Computed values

Within DFT (r2SCAN), MoNi10B3 (space group Fm-3m) is found to have a magnetic moment of 0.0 Bohr magnetons per atom.
Li6O2Te (space group Fd-3m) was studied in hybrid DFT (HSE06), where its calculated band gap equals 4.2 eV.